First-principles data

r2SCAN gives the (101) surface of Nb4Sn3 (I4/mmm, no. 139) (3.5 Å film) a surface energy of 1.69 J m-2.
PBEsol predicts that the (110) surface of Ca4AgCuN2 (Amm2, no. 38) (7.1 Å film) has a surface energy of 1.15 J m-2.
HSE12s+SOC gives the (100) surface of SrScPd2Al (I-4m2, no. 119) (4.3 Å film) (remark: doubtful: it includes the strain energy of another functional's geometry) a surface energy of 1.00 J m-2.
PET-OMat-S (machine-learned potential) gives the (001) surface of Ta2NbW3Mo6 (Immm, no. 71) (6.7 Å film) a surface energy of 2.93 J m-2.
PET-OMat-S (machine-learned potential) predicts that the (100) surface of Fe8Ni (I4/mmm, no. 139) (8.4 Å film) has a surface energy of 2.63 J m-2.
PET-OMat-S (machine-learned potential) predicts that the (110) surface of CrIr5 (P4/mmm, no. 123) (7.6 Å film) has a surface energy of 2.92 J m-2.
PBEsol gives the (10-11) surface of V2WMo2 (R-3m, no. 166) (7.2 Å film) a surface energy of 3.53 J m-2.
PBEsol gives the (010) surface of LaYFe2CGe2 (Cm, no. 8) (10.0 Å film) a surface energy of 2.01 J m-2.